Computed values

Task: estimate the DFT-r2SCAN result for As-site Si at the As-core Frank partial dislocation of vacancy character in gallium(III) arsenide (GaAs) [F-43m, #216] (1/3⟨111⟩ partial dislocation, line along ⟨110⟩, fault in the (111) plane, core configuration of lowest energy found, periodic images of the defect 16.0 Å apart along the line) (remark: this method missed its lab check in Si; includes the potential of a charged line, which depends on the cell).
Answer: binding energy to the dislocation (positive = attractive) at a Fermi level 0.09 eV above the VBM 0.88 eV and binding energy to the dislocation (positive = attractive) at a Fermi level 0.85 eV above the VBM 0.55 eV

Task: estimate the RPBE on PBEsol geometries result for C_i at the pure edge dislocation, b = (1/2)⟨111⟩, in molybdenum (Mo) [Im-3m, #229] (Burgers vector b = 1/2⟨111⟩, ξ = ⟨112⟩, glide on (110), linear defect density of 1 per 7.7 Å) (remark: the same calculation in r2SCAN missed its lab check in other metals).
Answer: dislocation binding energy Eb (Eb > 0 means attraction) 1.52 eV

Q: What does DFT-r2SCAN give for Cu_Ge at the 30° Shockley partial in germanium (Ge) [Fd-3m, #227] (Burgers vector 1/6⟨112⟩, line along ⟨110⟩, glide plane (111), core structure: glide set, with its core atoms paired along the line, one defect per 16.1 Å of line) (remark: this method missed its lab check in Si)?
A: The binding energy to the dislocation (positive = attractive) for a mid-gap Fermi level, charge state -1 at the core and -2 in the bulk is 1.07 eV and the Eb to the dislocation (q = -1, Eb > 0 attractive) is 0.99 eV.

Task: estimate the HSE06 on r²SCAN geometries result for Ga vacancy at the a-type threading edge dislocation in gallium(III) nitride (GaN) [P63mc, #186] (Burgers vector 1/3⟨11-20⟩, line along [0001], glide plane (1-100), core structure: 5/7 ring, one defect per 10.4 Å of line) (remark: the same calculation in r2SCAN missed its lab check in Si).
Answer: Eb to the dislocation, attraction positive, EF − E_VBM = 51% of Eg, q = +1 at the core and -1 in the bulk 5.71 eV, Eb to the dislocation (q = +1, Eb > 0 attractive) 6.80 eV, Eb to the dislocation (q = 0, Eb > 0 attractive) 5.73 eV and Eb to the dislocation (q = -1, Eb > 0 attractive) 4.87 eV

Q: What does HSE06 on r²SCAN geometries give for Ti on Si's site at the C core of the Frank partial of vacancy type in carborundum (SiC) [P63mc, #186] (4H polytype, b = 1/4[0001], line direction ⟨11-20⟩, fault plane (0001), lowest-energy core found, one defect every 12.3 Å along the line) (remark: the same calculation in r2SCAN missed its lab check in Si)?
A: The Eb to the dislocation (q = 0, Eb > 0 attractive) is 1.75 eV.

Q: What does HSE06 on r²SCAN geometries give for boron interstitial at the 30° Shockley partial in elemental silicon (Si) [Fd-3m, #227] (Burgers vector 1/6⟨112⟩, line along ⟨110⟩, glide plane (111), core structure: glide set, with its core atoms paired along the line, one defect per 15.4 Å of line) (remark: the same calculation in r2SCAN missed its lab check)?
A: The binding energy to the dislocation (positive = attractive) at a Fermi level 0.16 eV above the VBM is 0.80 eV and the binding energy to the dislocation (positive = attractive) at a Fermi level 1.11 eV above the VBM is 1.56 eV.

Q: What does r²SCAN on PBEsol geometries give for interstitial F at the 1/2⟨110⟩ edge dislocation in Ir [Fm-3m] (Burgers vector 1/2⟨110⟩, line along ⟨112⟩, glide plane (111), one defect per 9.4 Å of line) (remark: this method missed its lab check in other metals)?
A: The dislocation binding energy Eb (Eb > 0 means attraction) is 3.84 eV.

Task: estimate the DFT-PBEsol result for O in an interstitial site at the mixed dislocation with b = (1/2)⟨111⟩ and a 71° angle between line and Burgers vector in wolfram (W) [Im-3m, #229] (Burgers vector b = 1/2⟨111⟩, ξ = ⟨111⟩, glide on (110), linear defect density of 1 per 8.2 Å) (remark: the same calculation in r2SCAN missed its lab check).
Answer: dislocation binding energy Eb (Eb > 0 means attraction) 2.78 eV

Task: estimate the r²SCAN on RPBE geometries result for Mn_Fe at the 1/2⟨111⟩ edge dislocation in elemental iron (Fe) [Im-3m, #229] (Burgers vector b = 1/2⟨111⟩, ξ = ⟨112⟩, glide on (110), linear defect density of 1 per 7.0 Å) (remark: this method missed its lab check; relaxed with another moment than this method's; functionals differ widely in iron).
Answer: dislocation binding energy Eb (Eb > 0 means attraction) 0.25 eV

Task: estimate the RPBE on PBEsol geometries result for H_i at the pure edge dislocation, b = (1/2)⟨110⟩, in aluminium (Al) [Fm-3m, #225] (Burgers vector b = 1/2⟨110⟩, ξ = ⟨112⟩, glide on (111), linear defect density of 1 per 9.8 Å) (remark: the same calculation in r2SCAN missed its lab check; may be wrong, to judge by measurements).
Answer: dislocation binding energy Eb (Eb > 0 means attraction) 0.16 eV

Q: What does RPBE on PBEsol geometries give for S_i at the pure edge dislocation, b = (1/2)⟨110⟩, in copper (Cu) [Fm-3m, #225] (Burgers vector b = 1/2⟨110⟩, ξ = ⟨112⟩, glide on (111), linear defect density of 1 per 8.7 Å) (remark: the same calculation in r2SCAN missed its lab check)?
A: The dislocation binding energy Eb (Eb > 0 means attraction) is 1.29 eV.